Computed values

Ag2TaNbO6 [Amm2] by HSE06@PBE -> calculated electronic band gap 3.1 eV
intermetallic V3Mn3Sn2 [Pm], under uniaxial strain of +2% in the [010] direction, other dimensions fixed by PBEsol (remark: doubtful) -> average nearest-neighbor distance ⟨dNN⟩ 2.417 angstrom, minimum first-shell distance around V 2.263 angstrom, distance from V to its farthest first-shell neighbor 3.089 angstrom
cubic VN by PBE (remark: without LO-TO splitting) -> highest Γ-point phonon frequency 370 cm-1
B5N3As2 [Imm2] by LAK -> calculated electronic band gap 0.0 eV
lead zirconium titanium oxide (Pb2ZrTiO6) [P4mm], -1% axial strain in the [110] direction by PBEsol (remark: without LO-TO splitting) -> highest Γ-point phonon frequency 784 cm-1
intermetallic Pd2AuHg [Fm-3m] by LDA -> mean density of states in a window of roughly ±0.2 eV centred on EF 0.295 states/eV per atom, mean magnitude of the group velocity on the Fermi surface 8.098 10⁵ m/s
indium telluride (InTe), 2D form, in-plane strain: -1%, biaxial by PET-OMat-S (machine-learned potential) (remark: without LO-TO splitting) -> highest Γ-point phonon frequency 196 cm-1
hafnium zirconium titanium nitride (HfZr2TiN4) [Fmmm] by LDA -> mean density of states in a window of roughly ±0.4 eV centred on EF 0.358 states/eV per atom
SnSSe [Cc], +0.8% axial strain in the [010] direction by PBEsol -> average electron effective mass 0.23 m_0
InAlB2As4 [R3m] by LDA (remark: doubtful: it includes the strain energy of another functional's geometry) -> E_form 0.1 eV atom⁻¹
In4GaAl2P7 [R3m], -3% uniaxial strain along [11-20] by LDA -> calculated electronic band gap 0.4 eV
Hf2TiSiO8 [Cmm2], biaxially strained by +1% in the (100) plane by PBE -> V/N 11 Å3/atom